First-principles data

Task: estimate the MACE-MPA-0 (machine-learned potential) result for Ba2CdBi2 (space group Cmc21).
Answer: G_VRH 10.06 GPa, Hill Young's modulus EH 26.24 GPa, isotropic Poisson ratio (VRH) 0.305, isotropic aggregate VP 2.342 km/s, transverse acoustic velocity vT in polycrystalline form 1.242 km/s and Debye temperature derived from elastic moduli 119.8 K

Task: estimate the GGA-PBEsol result for In2GaP2Sb (space group I-4m2).
Answer: G_VRH 28.21 GPa, Hill Young's modulus EH 73.20 GPa, elastic modulus C11 103.8 GPa, elastic modulus C12 30.75 GPa, elastic modulus C13 46.75 GPa and elastic modulus C33 85.47 GPa

Task: estimate the EAM (force field) result for NiAg2Cu4 (space group I4mm) (remark: doubtful: it relaxed to a cell whose proportions differ from the given one's by over 8%).
Answer: G_VRH 31.00 GPa, Hill Young's modulus EH 85.06 GPa, elastic modulus C11 140.0 GPa, elastic modulus C12 74.88 GPa, elastic modulus C13 115.2 GPa and elastic modulus C33 153.4 GPa

Q: What does PET-MAD-S 1.6 (machine-learned potential) give for SrPb2Te2Se (space group Immm)?
A: The G_VRH is 22.02 GPa, the Hill Young's modulus EH is 56.22 GPa, the frequency of the highest optical mode at Γ in the computed cell is 132.3 cm⁻¹, the alloy formation enthalpy from the Immm parent compounds SrPb2Te3 and SrPb2Se3 is 14.88 meV atom⁻¹, the isotropic Poisson ratio (VRH) is 0.277 and the isotropic aggregate VP is 3.230 km/s.